Simulation summary

With ωB97X-D3(BJ), we obtain for the product complex (PC) for the ligand exchange TiBr4(g) + In(CH3)3(g) → Ti(CH3)Br3(g) + In(CH3)2Br(g) (calculated as a singlet) a In-Br distance (bond that the reaction forms) of 2.66 Å and a In-Br Mayer bond order (bond that the reaction forms) of 0.47.